HSE06+D3 predicts that orthorhombic CS2 in Cmce, no. 64 (pressurized to 2 GPa) has a d_max from S to its first coordination shell of 1.540 Å and a relative volume change of -22.44 %. rev-vdW-DF2 predicts that PdS2O5 in C2/c (-1.2% biaxial strain in the (010) plane) has a d_max from S to its first coordination shell of 1.700 Å and a relative change in the (010) interplanar spacing of 1.551 %.